First-principles data

CsRbThCl6 in P-31c / r²SCAN+rVV10 / abs(CQ) for Rb: 6.93 MHz / highest-frequency Rb NQR line: 3.47 MHz / electric field gradient Vzz at Th: 7.44 ×10²¹ V/m² / ηQ(Th): 0.00 / abs(CQ) for Th: 559 MHz / highest-frequency Th NQR line: 168 MHz
Cs2PuI2Cl4 in C2/m / r²SCAN+U / abs(CQ) for I: 309 MHz / highest-frequency I NQR line: 92.6 MHz / electric field gradient Vzz at Cl: 3.89 ×10²¹ V/m² / ηQ(Cl): 0.10 / abs(CQ) for Cl: 7.68 MHz / highest-frequency Cl NQR line: 3.85 MHz
Ba2Ta3WO12 in R-3m / r²SCAN+U / abs(CQ) for Ta: 937 MHz / highest-frequency Ta NQR line: 201 MHz / electric field gradient Vzz at W: -21.7 ×10²¹ V/m² / ηQ(W): 0.00
CaCu2Al9 in I4_1/amd / r²SCAN / abs(CQ) for Cu: 2.46 MHz / highest-frequency Cu NQR line: 1.40 MHz
Ca2(O2)Cl3 in C2/m / r²SCAN / abs(CQ) for O: 13.6 MHz / highest-frequency O NQR line: 3.61 MHz
Mg3Ni2Ga in Fd-3m / r²SCAN / abs(CQ) for Ni: 9.40 MHz / highest-frequency Ni NQR line: 4.70 MHz / electric field gradient Vzz at Ga: -6.84 ×10²¹ V/m² / ηQ(Ga): 0.00 / abs(CQ) for Ga: 28.3 MHz / highest-frequency Ga NQR line: 14.1 MHz
CsLiTlSb in R3m / r²SCAN+rVV10 / abs(CQ) for Sb: 48.2 MHz / highest-frequency Sb NQR line: 14.4 MHz
SrCuHg2F8 in P-1 / r²SCAN+U / abs(CQ) for Cu: 90.1 MHz / highest-frequency Cu NQR line: 45.2 MHz
ScRu2In in P4/mmm / r²SCAN / abs(CQ) for Ru: 29.8 MHz / highest-frequency Ru NQR line: 8.82 MHz / electric field gradient Vzz at In: 5.96 ×10²¹ V/m² / ηQ(In): 0.00 / abs(CQ) for In: 111 MHz / highest-frequency In NQR line: 18.5 MHz
Na3Bi2InS6 in C2/m / r²SCAN / abs(CQ) for In: 19.7 MHz / highest-frequency In NQR line: 3.24 MHz
Sr2ScGeSe5 in Cmc2_1 / r²SCAN+rVV10 / abs(CQ) for Ge: 35.9 MHz / highest-frequency Ge NQR line: 5.61 MHz
ScHfCo10 in Pmmm / r²SCAN / abs(CQ) for Hf: 2262 MHz / highest-frequency Hf NQR line: 485 MHz
Rb2U2HfTe6 in C2/m / r²SCAN+rVV10 / abs(CQ) for Hf: 399 MHz / highest-frequency Hf NQR line: 84.6 MHz
NaLiCoCl4 in C2 / r²SCAN+U+rVV10 / abs(CQ) for Li: 0.111 MHz / highest-frequency Li NQR line: 0.056 MHz / electric field gradient Vzz at Co: 6.18 ×10²¹ V/m² / ηQ(Co): 0.60 / abs(CQ) for Co: 62.8 MHz / highest-frequency Co NQR line: 12.9 MHz
Zr2VSi2 in P4/mbm / r²SCAN / abs(CQ) for V: 1.40 MHz / highest-frequency V NQR line: 0.288 MHz / electric field gradient Vzz at Si: 2.18 ×10²¹ V/m² / ηQ(Si): 0.36
BaMnO(BO3) in Pnma / r²SCAN+U / abs(CQ) for Mn: 37.6 MHz / highest-frequency Mn NQR line: 10.2 MHz / electric field gradient Vzz at B: 2.66 ×10²¹ V/m² / ηQ(B): 0.16 / abs(CQ) for B: 2.61 MHz / highest-frequency B NQR line: 1.31 MHz